compound; symmetry; system; method; remark; result
Au3TlO6; #12; Au-site Mn (MnAu) (site 2 of 2), substitution level 1/9; r2SCAN meta-GGA; -; "calculated largest Eg near the Fermi energy 1.008 eV; calculated highest occupied to lowest unoccupied eigenvalue gap 1.008 eV"
Pb2CdSnSe4; P2/m; -; HSE06 hybrid DFT; -; calculated highest occupied to lowest unoccupied eigenvalue gap 0.000 eV
Fe3Y2Si; #194; -; HISS; -; calculated electronic band gap 0.0 eV
chalcopyrite magnesium germanium arsenide; -; Mg-site Ga (GaMg), substitution level 1/8; DFT (PBEsol); -; substitution energy E_sub 1.0 eV
Ga2AuMg2; #12; Au-site Hg (HgAu), substitution level 1/6; r2SCAN+SOC; doubtful: it includes the strain energy of another functional's geometry; substitution energy E_sub 1.0 eV
V5B2C; #140; vanadium-site Ti (Ti_V) (8-fold site), x_Ti = 10%; r2SCAN meta-GGA; -; "a-axis length 5.582 Å; c lattice constant 10.27 Å; mean dopant-site bond length (CN = 8) 2.393 Å; change in average atomic volume 1.814 %"
anti-PbCl2-type rubidium telluride(010); -; 11.0 Å thick layer; r2SCAN meta-GGA; -; surface energy 0.2 J m-2
Ag2Pd3Y3; #193; neutral Ag-on-Y antisite defect (AgY), 32-atom simulation cell; DFT (PBEsol); -; density of states within about 0.4 eV of the Fermi energy 0.589 states/eV per atom
MgAg2Zn; P4/mmm; -; r2SCAN meta-GGA; -; compression modulus 85 GPa
PdRuZr2(110); #123; 6.8 Å thick layer; v2-sregTM; -; WF 4.1 eV
β-indium monoselenide; #194; Se-site Te (TeSe), substitution level 1/16; MACE-MPA-0+D3(BJ) (machine-learned potential); -; substitution energy E_sub 0.6 eV
ferroelectric RDP (rubidium dihydrogen phosphate); -; O-site N (NO) (next to 1 H and 1 P), substitution level 1/16; r2SCAN+D3(BJ)-ATM; doubtful: the cell isn't fully relaxed; substitution energy E_sub 4.7 eV